DFT results

Ba2Al3GaSe8 (Pm) by DFT (PBEsol) => polycrystalline P-wave velocity 3.464 km s⁻¹, transverse wave speed cT in a polycrystalline solid 1.966 km s⁻¹, θD from the mean sound velocity 214.2 K
ZnRu3V2 (P4/mmm, No. 123) by HSE06 hybrid DFT (remark: doubtful: the k-mesh, or the interpolation on it, may be too coarse) => density of states within about 0.2 eV of the Fermi energy 0.379 states/eV per atom
stannite-type SnZnCu2Se4, -2.4% uniaxial strain along [110] by DFT (PBEsol) => average transverse strain 0.775 %
La3YS8 (P1) by r2SCAN meta-GGA => static dielectric constant κ 12.3